## amorphous In-Zn-O with In:Zn = 1:5, O atom (bonded to 2 In and 2 Zn; 3.10 Å from the defect) at an O vacancy (charge +2; the missing O was bonded to 2 In and 2 Zn; nearest metals In at 2.4 Å, In at 2.5 Å, Zn at 2.6 Å, Zn at 2.6 Å and Zn at 3.4 Å)
HSE06 on r2SCAN geometries results
remark: such values missed their lab check; a learned potential made the glass
¹⁷O quadrupole coupling constant (C_Q): 2.81 MHz

## amorphous In-Ga-Zn-O (In:Ga:Zn = 5:1:6), O atom (bonded to 1 In, 1 Ga and 1 Zn at 1.85 to 2.14 Å), defect-free, quenched sample 7
HSE06 on r2SCAN geometries results
remark: such values missed their lab check; a learned potential made the glass
¹⁷O quadrupole coupling constant (C_Q): 4.61 MHz

## amorphous In-Ga-Zn-O (In:Ga:Zn = 1:3:6), O atom (bonded to 1 In and 2 Zn; 3.72 Å from the defect) at an O vacancy with one H 2.4 Å away (charge -1; as H on metal; the missing O was bonded to 2 In, 1 Ga and 1 Zn; the metals nearest to the vacant site are In at 1.7 Å, Ga at 1.9 Å, Zn at 2.3 Å, In at 2.6 Å and Zn at 3.4 Å)
LAK on r2SCAN geometries results
remark: such values missed their lab check; a learned potential made the glass; it may ionize in a larger cell; metals trap two of the electrons, and in HSE06 such forms are almost never as stable as charge +1
¹⁷O quadrupole coupling constant (C_Q): 4.13 MHz

## amorphous In-Ga-Zn-O (In:Ga:Zn = 2:3:1), O atom (bonded to 1 In and 2 Ga; 2.85 Å from the defect) at interstitial H (charge +1; as a hydroxyl; nearest metals Ga at 2.4 Å, Ga at 2.5 Å, Ga at 2.9 Å, Ga at 2.9 Å and In at 3.4 Å)
HSE06 on r2SCAN geometries results
remark: such values missed their lab check; a learned potential made the glass
¹⁷O quadrupole coupling constant (C_Q): 6.32 MHz

## amorphous In-Ga-Zn-O (In:Ga:Zn = 1:4:1), O atom (neighbours Ga at 1.83 Å (which has 4 O), Ga at 1.85 Å (4 O), In at 2.24 Å (5 O); 2.34 Å from the defect) at an O vacancy (charge +2; the missing O was bonded to 2 Ga and 1 Zn; nearest metals Ga at 2.1 Å, Ga at 2.4 Å, Ga at 2.8 Å, Ga at 3.0 Å and Zn at 3.2 Å)
r2SCAN results
remark: such values missed their lab check; a learned potential made the glass
¹⁷O quadrupole coupling constant (C_Q): 6.10 MHz
quadrupole asymmetry parameter η: 0.15

## amorphous In-Zn-O with In:Zn = 2:1, O atom (bonded to 3 In and 1 Zn; 3.63 Å from the defect) at an O vacancy (charge +2; the missing O was bonded to 2 In and 2 Zn; nearest metals Zn at 2.1 Å, In at 2.4 Å, Zn at 2.5 Å, In at 2.7 Å and In at 3.2 Å)
r2SCAN results
remark: such values missed their lab check; a learned potential made the glass
¹⁷O quadrupole coupling constant (C_Q): -1.81 MHz
quadrupole asymmetry parameter η: 0.81

## amorphous In-Ga oxide (In:Ga = 1:2), O atom (bonded to 3 In and 1 Ga; to 2 In and 1 Ga without the defect; 2.89 Å from the defect) at interstitial H (charge -1; as a hydroxyl; nearest metals In at 2.5 Å, In at 2.5 Å, Ga at 2.5 Å, Ga at 2.6 Å and In at 2.6 Å)
HSE06 on r2SCAN geometries results
remark: such values missed their lab check; a learned potential made the glass; metals trap two of the electrons, and in HSE06 such forms are almost never as stable as charge +1
¹⁷O quadrupole coupling constant (C_Q): 3.05 MHz

## amorphous In-Ga-O with In:Ga = 2:1, O atom (bonded to 2 In and 1 Ga; 3.97 Å from the defect) at an O vacancy (charge +2; the missing O was bonded to 4 In; nearest metals In at 2.2 Å, In at 2.3 Å, In at 2.3 Å, In at 2.5 Å and In at 3.6 Å)
HSE06 on r2SCAN geometries results
remark: such values missed their lab check; a learned potential made the glass
¹⁷O quadrupole coupling constant (C_Q): 4.87 MHz

## amorphous Ga-Zn-O with Ga:Zn = 2:1, O atom (bonded to 2 Ga and 1 Zn at 1.83 to 1.98 Å) (the lower in coupling of 2 such), defect-free, quenched sample 8
HSE06 on r2SCAN geometries results
remark: such values missed their lab check; a learned potential made the glass; the sign means little, as η is near 1
¹⁷O quadrupole coupling constant (C_Q): -5.85 MHz

## amorphous In-Ga-Zn oxide (In:Ga:Zn = 3:1:1), O atom (bonded to 3 In; 2.81 Å from the defect) at an O vacancy (charge 0; the missing O was bonded to 2 In and 1 Ga; nearest metals In at 1.6 Å, Ga at 1.7 Å, In at 2.2 Å, In at 3.1 Å and Zn at 3.5 Å)
LAK on r2SCAN geometries results
remark: such values missed their lab check; a learned potential made the glass
¹⁷O quadrupole coupling constant (C_Q): 5.39 MHz

## a-Ga$_{2}$O$_{3}$, O atom (bonded to 3 Ga; 3.50 Å from the defect) at an O vacancy with one H 2.6 Å away (charge -1; as H on metal; the missing O was bonded to 4 Ga; the metals nearest to the vacant site are Ga at 1.5 Å, Ga at 1.8 Å, Ga at 2.3 Å, Ga at 2.3 Å and Ga at 3.3 Å)
LAK on r2SCAN geometries results
remark: such values missed their lab check; a learned potential made the glass; metals trap two of the electrons
¹⁷O quadrupole coupling constant (C_Q): 6.83 MHz

## amorphous In-Ga oxide (In:Ga = 1:1), O atom (bonded to 3 Ga; 2.65 Å from the defect) at an O vacancy with one H 3.0 Å away (charge +1; as H on metal; the missing O was bonded to 2 In and 2 Ga; the metals nearest to the vacant site are In at 2.2 Å, Ga at 2.4 Å, Ga at 2.4 Å, In at 2.8 Å and Ga at 3.4 Å)
LAK on r2SCAN geometries results
remark: such values missed their lab check; a learned potential made the glass
¹⁷O quadrupole coupling constant (C_Q): 3.86 MHz

## amorphous Ga-Zn-O with Ga:Zn = 5:1, O atom (bonded to 3 Ga; 2.83 Å from the defect) at interstitial H (charge +1; as a hydroxyl; nearest metals Ga at 2.3 Å, Ga at 2.4 Å, Ga at 2.6 Å, Zn at 2.6 Å and Ga at 3.1 Å)
HSE06 on r2SCAN geometries results
remark: such values missed their lab check; a learned potential made the glass
¹⁷O quadrupole coupling constant (C_Q): 5.99 MHz

## amorphous Ga-Zn-O with Ga:Zn = 1:1, O atom (bonded to 1 Ga and 3 Zn; 3.44 Å from the defect) at an O vacancy (charge 0; the missing O was bonded to 2 Ga and 1 Zn; nearest metals Ga at 1.4 Å, Zn at 1.9 Å, Ga at 2.0 Å, Ga at 3.3 Å and Ga at 3.4 Å)
HSE06 on r2SCAN geometries results
remark: such values missed their lab check; a learned potential made the glass
¹⁷O quadrupole coupling constant (C_Q): 2.24 MHz

## amorphous In-Ga-Zn-O (In:Ga:Zn = 2:1:3), O atom (neighbours Zn at 1.86 Å (which has 3 O), Zn at 1.97 Å (4 O), Zn at 2.05 Å (3 O), Zn at 2.07 Å (4 O); 2.51 Å from the defect) at an O vacancy holding two H (charge 0; as two H on metals; the missing O was bonded to 2 In and 2 Zn; nearest metals In at 2.2 Å, In at 2.2 Å, Zn at 2.4 Å, Zn at 3.1 Å and Zn at 3.1 Å)
r2SCAN results
remark: such values missed their lab check; a learned potential made the glass
¹⁷O quadrupole coupling constant (C_Q): -1.27 MHz
quadrupole asymmetry parameter η: 0.78

## amorphous InGaZnO4 of low density (5.24 g/cm³), O atom (bonded to 2 In and 2 Zn; 2.85 Å from the defect) at interstitial H (charge +1; as a hydroxyl; nearest metals Ga at 2.4 Å, In at 2.6 Å, Zn at 2.7 Å, Ga at 2.9 Å and Zn at 3.4 Å)
LAK on r2SCAN geometries results
remark: such values missed their lab check; a learned potential made the glass
¹⁷O quadrupole coupling constant (C_Q): -1.83 MHz